crystal & space group & theory & remark & formation energy [eV per atom] \\
\hline
AsB$_{3}$ & #8 & PET-OMat-S (machine-learned potential) & doubtful: it includes the strain energy of another functional's geometry & 0.66 \\